Calculations on the gas-phase protolysis Rh(hfac)(CO)2 + HN(CH3)2 → Rh(N(CH3)2)(CO)2 + Hhfac (Hhfac: hexafluoroacetylacetone (enol), hfac: hexafluoroacetylacetonate) with collision-limit rate theory on ωB97M-V//ωB97X-D3(BJ) (remark: this method missed its lab check on rates; no saddle was found, and the real rate may be far lower) yield an upper bound on log10(reaction probability per collision) at 100 °C (high-pressure limit) of -21.0, an upper bound on log10(reaction probability per collision) at 200 °C (high-pressure limit) of -16.2, an upper bound on log10(reaction probability per collision) at 300 °C (high-pressure limit) of -13.1 and an upper bound on log10(reaction probability per collision) at 400 °C (high-pressure limit) of -11.0.